SnGe$_4$Si$_9$ (R3m, No. 160), neutral Ge on the Si site (GeSi) (site 8 of 9), 42-atom supercell, referenced to the pure elements | SevenNet-0 (machine-learned potential) | formation energy: -0.01 eV
Zr$_3$IrN (Cmcm, No. 63), neutral interstitial B atom ($\mathrm{B_{i}}$), 30-atom supercell, referenced to the pure elements | HSE06 (remark: doubtful: it includes the strain energy of another functional's geometry) | formation energy: -0.02 eV
Nb$_4$WCr$_3$N$_4$ (P4mm, No. 99), neutral Cr vacancy defect (VCr) (site 3 of 3), 48-atom supercell, referenced to the pure elements | r²SCAN | formation energy: 2.68 eV
TiNb4TaC6 (P1), neutral C vacancy (next to 4 Nb and 2 Ti), 36-atom cell, from the pure elements | HSE06 (remark: doubtful: it includes the strain energy of another functional's geometry) | formation energy: 0.20 eV
Sr$_4$Pd$_5$Zn$_3$ (P-6m2, No. 187), neutral interstitial Ar atom ($\mathrm{Ar_{i}}$), 36-atom supercell, referenced to the pure elements | GGA-PBEsol | formation energy: 2.70 eV
PdAgF$_4$ (P2$_1$/c, No. 14), neutral Pd on the Ag site (PdAg), 24-atom supercell, referenced to the pure elements | r²SCAN | formation energy: 0.74 eV
Ca$_6$Au$_5$Cu (Cmmm, No. 65), neutral Ca on the Au site (CaAu) (site 1 of 3), 36-atom supercell, referenced to the pure elements | r²SCAN+SOC (remark: doubtful: it includes the strain energy of another functional's geometry) | formation energy: 1.93 eV
V2MoCr (P4/mmm), neutral Cr vacancy, 32-atom cell, from the pure elements | r²SCAN | formation energy: 2.96 eV
Y$_2$H$_2$ClI$_3$ (P3m1, No. 156), neutral Y vacancy defect (VY) (site 1 of 2), 32-atom supercell, referenced to the pure elements | r²SCAN+D3(BJ) | formation energy: 9.51 eV
Pt$_2$CuZn (R-3m, No. 166), neutral Pt vacancy defect (VPt), 36-atom supercell, referenced to the pure elements | HSE06 (remark: doubtful: it includes the strain energy of another functional's geometry) | formation energy: 1.67 eV
IrPt7 (Fm-3m), neutral H interstitial, 32-atom cell, Ir-rich | r²SCAN | formation energy: 0.60 eV
BaSrPd2Zn2 (P-3m1), neutral Pd vacancy, 24-atom cell, from the pure elements | r²SCAN | formation energy: 1.56 eV
NbW$_3$S$_3$Se$_5$ (Pm, No. 6), neutral Se vacancy defect (VSe) (site 4 of 5), 24-atom supercell, referenced to the pure elements | rev-vdW-DF2 (remark: doubtful: it includes the strain energy of another functional's geometry) | formation energy: 2.69 eV
ordered Mg$_{0.25}$Cd$_{0.5}$Zn$_{0.25}$Se (P-42m, No. 111), neutral Zn on the Cd site (ZnCd), 32-atom supercell, referenced to the pure elements | HSE06 | formation energy: -0.15 eV
MoRhP (Pnma, No. 62), neutral P on the Rh site (PRh), 24-atom supercell, referenced to the pure elements | BEEF-vdW (remark: doubtful: it includes the strain energy of another functional's geometry) | formation energy: 3.34 eV
ordered PtS$_{1.5}$Se$_{0.5}$ (P3m1, No. 156), neutral Se on the S site (SeS) (site 3 of 6), 36-atom supercell, referenced to the pure elements | r²SCAN+D3(BJ) | formation energy: 0.12 eV